{"compound": "C-type Y2O3", "system": "silicon-vacancy pair (Si(Y)–V(O)), charge 0, spin 1/2, on the Y site with 6 O at a mean 2.28 Å, about C1 symmetry, nucleus: O with 4 Y at 2.24 to 2.31 Å, 3.48 Å from the atom with the most spin", "method": "HSE06", "remark": "this charge is never the stable one", "principal ¹⁷O hyperfine value (smallest in size) [MHz]": -7.95, "principal ¹⁷O hyperfine value (middle in size) [MHz]": -8.06, "principal ¹⁷O hyperfine value (largest in size) [MHz]": -16.5, "core-polarization part of the isotropic ¹⁷O hyperfine coupling [MHz]": 2.07}
{"compound": "corundum (Al2O3)", "system": "iridium at the aluminum position, charge +2, spin 1, about C1 symmetry, nucleus: O with 1 Ir at 1.87 Å and 3 Al at 1.92 to 2.12 Å, 1.87 Å from the atom with the most spin", "method": "HSE06", "principal ¹⁷O hyperfine value (smallest in size) [MHz]": 11.7, "principal ¹⁷O hyperfine value (middle in size) [MHz]": -14.4, "principal ¹⁷O hyperfine value (largest in size) [MHz]": -28.7, "core-polarization part of the isotropic ¹⁷O hyperfine coupling [MHz]": 17.3}
{"compound": "alpha-quartz SiO2", "system": "magnesium-copper pair (Mg(Si)–Cu(i)), charge +2, spin 3/2, about C1 symmetry, nucleus: O with 1 Si at 1.62 Å, 1 Mg at 1.91 Å and 1 Cu at 1.92 Å, 3.24 Å from the atom with the most spin", "method": "HSE06", "principal ¹⁷O hyperfine value (smallest in size) [MHz]": -10.4, "principal ¹⁷O hyperfine value (middle in size) [MHz]": -11.4, "principal ¹⁷O hyperfine value (largest in size) [MHz]": -26.5, "core-polarization part of the isotropic ¹⁷O hyperfine coupling [MHz]": 4.36}
{"compound": "monoclinic HfO2", "system": "niobium-fluorine pair (Nb(Hf)–F(i)), charge -1, spin 1/2, about C1 symmetry, nucleus: O with 1 Nb at 2.02 Å and 2 Hf at 2.08 to 2.13 Å, 2.02 Å from the atom with the most spin", "method": "HSE06", "principal ¹⁷O hyperfine value (smallest in size) [MHz]": -3.57, "principal ¹⁷O hyperfine value (middle in size) [MHz]": 5.77, "principal ¹⁷O hyperfine value (largest in size) [MHz]": 7.95, "core-polarization part of the isotropic ¹⁷O hyperfine coupling [MHz]": 0.23}
{"compound": "baddeleyite (ZrO2)", "system": "germanium-hafnium pair (Ge(Zr)–Hf(Zr)), charge +1, spin 1/2, about C1 symmetry, nucleus: O with 1 Hf at 2.13 Å and 2 Zr at 2.21 to 2.22 Å, with the most spin", "method": "HSE06", "principal ¹⁷O hyperfine value (smallest in size) [MHz]": 68.1, "principal ¹⁷O hyperfine value (middle in size) [MHz]": 68.9, "principal ¹⁷O hyperfine value (largest in size) [MHz]": -288, "core-polarization part of the isotropic ¹⁷O hyperfine coupling [MHz]": 102}
{"compound": "α-quartz GeO2", "space_group": "P3_121", "system": "yttrium at the germanium position, charge +1, spin 1, about C1 symmetry, nucleus: O with 1 Ge at 1.81 Å and 1 Y at 2.44 Å, 2.91 Å from the atom with the most spin", "method": "HSE06", "remark": "a lower, rearranged state exists; the ground state is unsure", "principal ¹⁷O hyperfine value (smallest in size) [MHz]": 43.5, "principal ¹⁷O hyperfine value (middle in size) [MHz]": 45.1, "principal ¹⁷O hyperfine value (largest in size) [MHz]": -159, "core-polarization part of the isotropic ¹⁷O hyperfine coupling [MHz]": 57.5}
{"compound": "β-Ga2O3", "system": "aluminum-calcium pair (Al(Ga)–Ca(Ga)), charge +1, spin 1, on the Ga site with 6 O at a mean 2.00 Å and the Ga site with 6 O at a mean 2.00 Å, about C1 symmetry, nucleus: O with 2 Ga at 1.90 to 2.07 Å and 1 Ca at 2.31 Å, with the most spin", "method": "HSE06", "principal ¹⁷O hyperfine value (smallest in size) [MHz]": 35.2, "principal ¹⁷O hyperfine value (middle in size) [MHz]": 36.5, "principal ¹⁷O hyperfine value (largest in size) [MHz]": -154, "core-polarization part of the isotropic ¹⁷O hyperfine coupling [MHz]": 53.6}
{"compound": "HfSiO4", "space_group": "I4_1/amd", "system": "aluminum-titanium pair (Al(Si)–Ti(Hf)), charge +2, spin 3/2, about C1 symmetry, nucleus: O with 1 Si at 1.66 Å and 1 Hf at 2.11 Å, 3.49 Å from the atom with the most spin", "method": "HSE06", "principal ¹⁷O hyperfine value (smallest in size) [MHz]": 16.1, "principal ¹⁷O hyperfine value (middle in size) [MHz]": 16.5, "principal ¹⁷O hyperfine value (largest in size) [MHz]": -85.0, "core-polarization part of the isotropic ¹⁷O hyperfine coupling [MHz]": 28.3}
{"compound": "ZnO", "system": "silver-vacancy pair (Ag(Zn)–V(O)), charge 0, spin 1/2, about Cs symmetry, nucleus: O with 4 Zn at 1.94 to 1.99 Å, 3.5 Å from the atom with the most spin, mean of 2 alike", "method": "HSE06", "remark": "this charge is never the stable one", "principal ¹⁷O hyperfine value (smallest in size) [MHz]": -9.02, "principal ¹⁷O hyperfine value (middle in size) [MHz]": -9.16, "principal ¹⁷O hyperfine value (largest in size) [MHz]": -22.6, "core-polarization part of the isotropic ¹⁷O hyperfine coupling [MHz]": 3.59}
{"compound": "rutile SnO2", "space_group": "P42/mnm", "system": "Cr on Sn's site, charge 0, spin 1, about D2h symmetry, nucleus: O with 3 Sn at 2.05 to 2.06 Å, 3.63 Å from the atom with the most spin, mean of 4 alike", "method": "HSE06", "principal ¹⁷O hyperfine value (smallest in size) [MHz]": -0.04, "principal ¹⁷O hyperfine value (middle in size) [MHz]": -0.10, "principal ¹⁷O hyperfine value (largest in size) [MHz]": -0.58, "core-polarization part of the isotropic ¹⁷O hyperfine coupling [MHz]": -0.03}
{"compound": "MgO", "system": "fluorine-titanium pair (F(O)–Ti(Mg)), charge 0, spin 3/2, about Cs symmetry, nucleus: O with 6 Mg at 2.09 to 2.11 Å, 3.58 Å from the atom with the most spin", "method": "HSE06", "principal ¹⁷O hyperfine value (smallest in size) [MHz]": -15.8, "principal ¹⁷O hyperfine value (middle in size) [MHz]": -15.8, "principal ¹⁷O hyperfine value (largest in size) [MHz]": -19.5, "core-polarization part of the isotropic ¹⁷O hyperfine coupling [MHz]": 0.54}
{"compound": "ordered Hf0.5Zr0.5O2", "space_group": "Pc", "system": "strontium-tungsten pair (Sr(Hf)–W(Hf)), polar orthorhombic phase, Hf and Zr in alternate (001) planes, charge -2, spin 1, about C1 symmetry, nucleus: O with 1 W at 2.07 Å, 1 Hf at 2.13 Å and 1 Zr at 2.15 Å, 2.07 Å from the atom with the most spin", "method": "HSE06", "principal ¹⁷O hyperfine value (smallest in size) [MHz]": -0.61, "principal ¹⁷O hyperfine value (middle in size) [MHz]": 0.67, "principal ¹⁷O hyperfine value (largest in size) [MHz]": 6.03, "core-polarization part of the isotropic ¹⁷O hyperfine coupling [MHz]": 1.14}